Computed values

At the LDA+U, by the generalised Bloch theorem level, BaCuO2 in Cmcm shows a spin-spiral energy gain over the lowest collinear state from the generalized Bloch theorem of 1.8 meV per magnetic atom and a spin-spiral period from the generalized Bloch theorem of 8 angstrom.
According to r2SCAN+rVV10, Cr2Ge3O10 in Cm has a mean atomic volume of 9.3 Å3/atom.
At the r2SCAN level, TaFe2C in I4/mmm shows a shear modulus of 123 GPa and a Young's modulus E of 312 GPa.
At the r2SCAN+rVV10 level, PtVSbS6 in P21/m shows a net magnetic moment μ of 0.00 μB per atom.
At the r2SCAN+U level, SrFe2SiO5 in P212121 shows a mean atomic volume of 13.1 Å3/atom.
At the r2SCAN level, a (101)-oriented tetragonal strontium silver selenide SrAg$_{2}$Se$_{2}$ surface in I4$_{1}$/amd, #141 shows an E$_{surf}$ of 0.42 J m-2.
At the r2SCAN+rVV10 level, trigonal intermetallic Sc$_{2}$Pd$_{5}$Bi$_{3}$ in P3m1, #156 shows a net magnetic moment μ of 0.00 μB per atom.
At the r2SCAN level, cubic cobalt germanide Co$_{3}$Ge in Fm$\bar{3}$m, #225 shows a max. atomic moment of 1.85 μB, a μ$_{0M}$ of 1.15 T, an absolute DOS spin polarization at E$_{F}$ of 54 % and a ferromagnetic stabilization energy relative to the lowest competing magnetic order of 116 meV per magnetic atom.